Calculated properties

Task: estimate the r2SCAN+rVV10 result for MnF4 (Cmce).
Answer: total magnetic moment per atom 0.00 μB per atom

Task: estimate the r2SCAN+rVV10 result for GaBa₂F₇ (C2/m).
Answer: total magnetic moment per atom 0.00 μB per atom

Task: estimate the r2SCAN+rVV10 result for CsHgCl3 (Pnma).
Answer: total magnetic moment per atom 0.00 μB per atom

Q: What does DFT (r2SCAN) give for Li₄SbF₇ (F4̄3m)?
A: The total magnetic moment per atom is 0.00 μB per atom.

Task: estimate the r2SCAN+D4 result for HfMoO4(TeO3) (P3m1).
Answer: total magnetic moment per atom 0.00 μB per atom

Q: What does DFT (r2SCAN) give for PdNa₂As₂ (Cmcm)?
A: The total magnetic moment per atom is 0.00 μB per atom.

Q: What does r2SCAN+U give for colquiriite-type FeCaLiF₆ (remark: the magnetic order is undecided)?
A: The total magnetic moment per atom is 0.00 μB per atom.

Q: What does r2SCAN+U give for Mn₂Rb₇F₁₁ (Cmmm)?
A: The total magnetic moment per atom is 0.00 μB per atom.

Q: What does DFT (PBE) give for ordered CoSn₀.₅Ge₀.₅Te (P2₁)?
A: The total magnetic moment per atom is 0.00 μB per atom.

Task: estimate the DFT (r2SCAN) result for Ba3CoO5 (I4/mcm).
Answer: total magnetic moment per atom 0.00 μB per atom

Q: What does DFT (r2SCAN) give for RbLi3SiO4 (P-1)?
A: The total magnetic moment per atom is 0.00 μB per atom.

Task: estimate the DFT (r2SCAN) result for GaCsF₃ (Fm3̄m).
Answer: total magnetic moment per atom 0.00 μB per atom

Task: estimate the DFT (r2SCAN) result for ReC (P-6m2).
Answer: total magnetic moment per atom 0.00 μB per atom

Q: What does r2SCAN+D4 give for NH4PBr3Cl (P-1)?
A: The total magnetic moment per atom is 0.00 μB per atom.

Task: estimate the r2SCANh result for Mg2ZnBeSe4 (I-4).
Answer: total magnetic moment per atom 0.00 μB per atom

Task: estimate the DFT (r2SCAN) result for VNa₂RbO₄ (I4̄2m).
Answer: total magnetic moment per atom 0.00 μB per atom

Task: estimate the DFT (r2SCAN) result for BeCo₅Mg₂B₂ (P4/mbm) (remark: the magnetic order is undecided).
Answer: total magnetic moment per atom 0.09 μB per atom

Task: estimate the HSE06+D3 result for cobalt(III) oxyhydroxide (CoO(OH)) (R3m).
Answer: total magnetic moment per atom 0.00 μB per atom

Q: What does DFT (PBE) give for Fe₂Ti₄SiP₂ (Amm2)?
A: The total magnetic moment per atom is 0.00 μB per atom.

Q: What does DFT (r2SCAN) give for strontium carbonate (SrCO₃) (P2₁2₁2₁)?
A: The total magnetic moment per atom is 0.00 μB per atom.

Q: What does r2SCAN+rVV10 give for actinium oxybromide (AcOBr) (P4/nmm)?
A: The total magnetic moment per atom is 0.00 μB per atom.

Q: What does DFT (PBE) give for TaLaSiO₆ (C222₁)?
A: The total magnetic moment per atom is 0.00 μB per atom.

Task: estimate the r2SCAN+rVV10 result for RbAuBr6 (F-43m).
Answer: total magnetic moment per atom 0.00 μB per atom

Task: estimate the DFT (r2SCAN) result for KTlI2 (P-6m2).
Answer: total magnetic moment per atom 0.00 μB per atom